Simulation summary

| Formula | System | Method | Remark | O 1s BE shift (initial state only) vs. mean O BE of the defect-free film [eV] | Initial-state ΔBE(O 1s) vs. the same atom without the defect [eV] |
|---|---|---|---|---|---|
| amorphous InGaZnO4 of low density (5.53 g/cm³) | O atom (bonded to 2 In and 1 Ga; 3.77 Å from the defect) at an O vacancy (charge 0; the missing O was bonded to 2 In and 1 Ga; nearest metals Ga at 1.8 Å, In at 1.8 Å, In at 2.7 Å, Ga at 2.9 Å and Zn at 3.3 Å) | r²SCAN | not checked against measurements; a learned potential made the glass; with the core hole its sign may differ | 0.08 | 0.14 |
| amorphous gallium zinc oxide with an atomic Ga:Zn ratio of 1:5 | O atom (bonded to 1 Ga and 3 Zn; 2.90 Å from the defect) at interstitial H (charge -1; as H on metal; nearest metals Zn at 1.7 Å, Zn at 2.0 Å, Zn at 2.2 Å, Zn at 3.0 Å and Ga at 3.2 Å) | r²SCAN | not checked against measurements; a learned potential made the glass; usually not the lowest form at this charge; without the cell's charged background, about 0.2 eV higher per unit of positive charge; with the core hole its sign may differ | 0.33 | -0.15 |
| amorphous In-Ga-Zn oxide (In:Ga:Zn = 2:1:2) | O atom (bonded to 2 In and 2 Zn; 2.88 Å from the defect) at interstitial H (charge -1; as H on metal; nearest metals In at 1.8 Å, In at 2.0 Å, In at 3.0 Å, Ga at 3.0 Å and Zn at 3.2 Å) | r²SCAN | not checked against measurements; a learned potential made the glass; usually not the lowest form at this charge; without the cell's charged background, about 0.2 eV higher per unit of positive charge; with the core hole its sign may differ | 0.13 | -0.23 |
| non-crystalline In–Ga–Zn oxide with [In]:[Ga]:[Zn] = 2:1:1 | O atom (bonded to 2 In and 2 Ga; to 1 In and 2 Ga without the defect; 3.02 Å from the defect) at an O vacancy holding one H (charge -1; as H on metal; the missing O was bonded to 1 In, 1 Ga and 2 Zn; nearest metals In at 1.8 Å, Zn at 2.0 Å, Zn at 2.3 Å, Ga at 2.7 Å and Ga at 3.5 Å) | r²SCAN | not checked against measurements; a learned potential made the glass; it may ionize in a larger cell; metals trap two of the electrons, and in HSE06 such forms are almost never as stable as charge +1; without the cell's charged background, about 0.2 eV higher per unit of positive charge; with the core hole its sign may differ | -0.13 | -0.05 |
| amorphous indium zinc oxide with an atomic In:Zn ratio of 2:1 | O atom (bonded to 2 In and 2 Zn; 3.46 Å from the defect) at interstitial H (charge -1; as a hydroxyl; nearest metals Zn at 2.2 Å, In at 2.6 Å, Zn at 2.9 Å, In at 3.1 Å and In at 3.1 Å) | r²SCAN | not checked against measurements; a learned potential made the glass; the structure isn't a minimum in HSE06; it may ionize in a larger cell; metals trap two of the electrons, and in HSE06 such forms are almost never as stable as charge +1; includes a lasting rearrangement of the glass; without the cell's charged background, about 0.2 eV higher per unit of positive charge; with the core hole its sign may differ | 0.27 | 0.19 |
| amorphous In-Ga-Zn oxide (In:Ga:Zn = 1:1:4) | O atom (bonded to 1 In and 4 Zn; to 1 In and 3 Zn without the defect; 3.52 Å from the defect) at an O vacancy (charge +2; the missing O was bonded to 2 In, 1 Ga and 1 Zn; nearest metals In at 1.9 Å, Zn at 2.0 Å, Ga at 2.4 Å, In at 2.6 Å and Zn at 3.2 Å) | r²SCAN | not checked against measurements; a learned potential made the glass; without the cell's charged background, about 0.2 eV higher per unit of positive charge; with the core hole its sign may differ | -0.06 | -0.28 |
| amorphous indium gallium oxide with an atomic In:Ga ratio of 3:1 | O atom (bonded to 3 In and 1 Ga; 3.47 Å from the defect) at an O vacancy holding two H (charge +2; as one H on metal and a hydroxyl; the missing O was bonded to 1 In and 2 Ga; nearest metals In at 1.8 Å, Ga at 1.8 Å, Ga at 2.7 Å, Ga at 2.9 Å and Ga at 3.5 Å) | r²SCAN | not checked against measurements; a learned potential made the glass; without the cell's charged background, about 0.2 eV higher per unit of positive charge; with the core hole its sign may differ | 0.45 | 0.14 |
| non-crystalline In–Ga–Zn oxide with [In]:[Ga]:[Zn] = 2:3:1 | O atom (bonded to 3 In and 1 Zn; 3.65 Å from the defect) at interstitial H (charge +1; as a hydroxyl; nearest metals In at 2.7 Å, In at 2.8 Å, In at 2.9 Å, In at 2.9 Å and In at 3.0 Å) | r²SCAN | not checked against measurements; a learned potential made the glass; without the cell's charged background, about 0.2 eV higher per unit of positive charge; with the core hole its sign may differ | -0.26 | 0.34 |
| non-crystalline In–Ga–Zn oxide with [In]:[Ga]:[Zn] = 5:1:6 | O atom (bonded to 1 In and 3 Zn; 3.97 Å from the defect) at an O vacancy holding two H (charge +2; as one H on metal and a hydroxyl; the missing O was bonded to 2 In and 1 Ga; nearest metals Ga at 1.7 Å, In at 2.1 Å, Zn at 3.2 Å, In at 3.3 Å and Zn at 3.4 Å) | r²SCAN | not checked against measurements; a learned potential made the glass; without the cell's charged background, about 0.2 eV higher per unit of positive charge; with the core hole its sign may differ | -0.06 | -0.05 |
| amorphous In-Ga-Zn oxide (In:Ga:Zn = 4:2:3) | O atom (bonded to 3 In and 1 Ga; 2.64 Å from the defect) at an O vacancy (charge 0; the missing O was bonded to 3 In and 1 Zn; nearest metals Zn at 1.8 Å, In at 2.1 Å, In at 2.6 Å, In at 2.7 Å and Ga at 3.1 Å) | r²SCAN | not checked against measurements; a learned potential made the glass; with the core hole its sign may differ | 0.08 | 0.14 |
| amorphous In-Ga-Zn oxide (In:Ga:Zn = 1:1:2) | O atom (bonded to 2 In and 1 Zn; 3.87 Å from the defect) at interstitial H (charge +1; as a hydroxyl; nearest metals Ga at 2.5 Å, Zn at 2.6 Å, Zn at 2.6 Å, Ga at 2.7 Å and In at 2.7 Å) | r²SCAN | not checked against measurements; a learned potential made the glass; without the cell's charged background, about 0.2 eV higher per unit of positive charge; with the core hole its sign may differ | -0.51 | 0.11 |
| non-crystalline In–Ga–Zn oxide with [In]:[Ga]:[Zn] = 10:1:1 | O atom (bonded to 4 In; 3.73 Å from the defect) at an O vacancy (charge +2; the missing O was bonded to 3 In; nearest metals In at 2.3 Å, In at 2.3 Å, In at 2.5 Å, In at 3.1 Å and In at 3.2 Å) | r²SCAN | not checked against measurements; a learned potential made the glass; without the cell's charged background, about 0.2 eV higher per unit of positive charge; with the core hole its sign may differ | 0.16 | 0.01 |